DFT results

hexagonal Cu$_3$Ti (space group #194), Zn-for-Cu substitution, substitution level 1/18 by r²SCAN+rVV10 => substitution energy -0.33 eV
trigonal Al$_3$Cu$_2$ (space group #164), Mg-for-Al substitution (11-fold site), substitution level 1/18 by PBEsol => substitution energy -0.01 eV
YbBr2 (space group Pbcn), Lu substituting for Yb, 1 in 8 by r²SCAN (remark: doubtful: a missing or small moment may come from starting with too little spin, or none) => substitution energy 2.50 eV
tetragonal tricalcium aluminate (space group #139), Se-for-O substitution (next to 1 Al), substitution level 1/30 by r²SCAN+D3(BJ)-ATM => substitution energy 4.47 eV
trigonal In$_3$Sr$_9$O$_2$ (space group #164), Ba-for-Sr substitution (12-fold site), substitution level 1/18 by OFR2 (remark: doubtful: it includes the strain energy of another functional's geometry) => substitution energy 0.07 eV
Ba5Hf4S13 (space group I4/mmm), Rb substituting for Ba (site 2 of 3), 1 in 10 by PET-OMat-S (machine-learned potential) => substitution energy 2.47 eV
ScFeCo2Sb2 (space group Pmn21), Pt substituting for Fe, 1 in 4 by r²SCAN => substitution energy -0.06 eV
tetragonal Al$_4$Au$_2$YSi (space group #129), In-for-Au substitution (5-fold site), substitution level 1/8 by r²SCAN+D3(BJ)-ATM+SOC => substitution energy 2.64 eV
tetragonal dizirconium silicide (space group #140), Nb-for-Si substitution, substitution level 1/8 by WC (remark: doubtful: it includes the strain energy of another functional's geometry) => substitution energy 3.56 eV
tetragonal ordered W$_{0.5}$Mo$_{0.5}$Pd$_2$ (space group #123), Ta-for-W substitution, substitution level 1/9 by HSE06 (remark: doubtful: it includes the strain energy of another functional's geometry) => substitution energy -1.25 eV
1T-SiTe2 (space group P-3m1), As substituting for Te, 1 in 36 by r²SCAN+D3(BJ) => substitution energy 0.61 eV
monoclinic ordered In$_{0.375}$Ga$_{0.625}$N (space group #8), Ge-for-In substitution (site 2 of 3), substitution level 1/6 by MACE-MPA-0 (machine-learned potential) => substitution energy -0.33 eV